DFT results

zinc-blende ZnSe (F-43m), interstitial O; HSE06 hybrid DFT; O–Se nearest-neighbour bond length for charge 0 1.75 Å; O–Zn nearest-neighbour bond length for charge -2 2.00 Å